DFT results

GGA-PBEsol run on Al3Y3AgCuZn [P-6, no. 174] finished: heat of formation = -0.49 eV/atom
mBEEF run on ordered ZnGe0.5Sn0.5As2 [I-42m, no. 121] (remark: doubtful: it includes the strain energy of another functional's geometry) finished: heat of formation = -0.21 eV/atom
DFT-LDA run on C2H12B2N2 [P2_1/c, no. 14] (remark: doubtful: it includes the strain energy of another functional's geometry) finished: heat of formation = -0.36 eV/atom
BEEF-vdW run on MoRh4Cu [I422] finished: heat of formation = 0.16 eV/atom
MACE-MPA-0+D3(BJ) (machine-learned potential) run on InAl2As3 [Cm, no. 8], chemically ordered, Cm finished: heat of formation = -0.33 eV/atom
GGA-PBEsol run on TiVF6 [I4/mmm] finished: heat of formation = -3.15 eV/atom
N12 run on V3Zn2 [I4/mmm, no. 139] finished: heat of formation = 0.00 eV/atom
HSE06 hybrid DFT run on Ti2Ta3Si4 [P21/c] (remark: doubtful: it includes the strain energy of another functional's geometry) finished: heat of formation = -0.74 eV/atom
GGA-PBEsol run on Y9In3O2 [P-3m1, no. 164] finished: heat of formation = -1.17 eV/atom
r2SCAN meta-GGA run on YScGa2N4 [R3m, no. 160] finished: heat of formation = -1.05 eV/atom
MS-B86bl run on LaIrSbO6 [P-31c, no. 163] (remark: doubtful: it includes the strain energy of another functional's geometry) finished: heat of formation = -1.67 eV/atom
optB86b-vdW run on SbSeO [I4/mmm, no. 139] (remark: doubtful: it includes the strain energy of another functional's geometry) finished: heat of formation = -0.79 eV/atom